Simulation summary

| Compound | Symmetry | Functional | Calculated E_gap [eV] |
|---|---|---|---|
| MgTiN2 | R-3m, no. 166 | r²SCANh | 1.2 |